Calculated properties

| formula | system | method | remark | distance between the attacked Ca and the leaving O [Å] | Ca(attacked)–N(molecule) distance [Å] | distance between the attacking molecule's nitrogen and the transferring hydrogen [Å] | distance between the leaving O and the transferred H [Å] |
|---|---|---|---|---|---|---|---|
| amorphous CaMgSi2O6 | reaction Ca-O + NH3 → Ca-NH2 + H-O of one molecule with one Ca-O bond, at one 2.41 Å bond picked as typical, with the attacked Ca bonded to 7 O, and the leaving O to 1 Si and 3 Ca at angles of 98°, 101° and 161° to the bond, in the product | r²SCAN+rVV10 | a learned potential made the glass; other bonds change too; the attacked bond doesn't fully break | 2.59 | 2.40 | 3.54 | 0.97 |